Calculated properties

At the DFT-HSE06 level, Ba6PSe2Cl3 [C2/m] shows a calculated energy gap of 0.00 eV. According to DFT-HSE06, tetragonal Ba<sub>4</sub>Zr<sub>3</sub>O<sub>10</sub> [#139] has a calculated energy gap of 4.69 eV.